DFT results

Calculations on ScGeTe$_4$ (Cmc2$_1$) with r2SCAN+rVV10 yield a shear modulus μ of 15.3 GPa, a Young's modulus (Y) of 38.4 GPa, a negative ratio of transverse to axial strain of 0.26, a D$_{calc}$ of 5.85 g/cm3, a bulk modulus of 25.0 GPa and a universal anisotropy index A^U of 0.93.

With r2SCAN+rVV10, we obtain for In4Sb3P (Pmm2) a shear modulus μ of 24.5 GPa, a Young's modulus (Y) of 63.2 GPa, a negative ratio of transverse to axial strain of 0.29, a D$_{calc}$ of 5.52 g/cm3, a bulk modulus of 50.4 GPa and a universal anisotropy index A^U of 0.60.

With r2SCAN+rVV10, we obtain for CrB$_6$H$_{16}$ (P$\bar{1}$) a shear modulus μ of 5.2 GPa, a Young's modulus (Y) of 13.6 GPa, a negative ratio of transverse to axial strain of 0.30, a D$_{calc}$ of 1.19 g/cm3, a bulk modulus of 11.2 GPa and a universal anisotropy index A^U of 4.5.

Calculations on Ti$_2$InSr$_3$O$_9$ (P$\bar{3}$m1) with r2SCAN meta-GGA yield a shear modulus μ of 78.4 GPa, a Young's modulus (Y) of 202 GPa, a negative ratio of transverse to axial strain of 0.29, a D$_{calc}$ of 5.33 g/cm3, a bulk modulus of 157 GPa and a universal anisotropy index A^U of 0.04.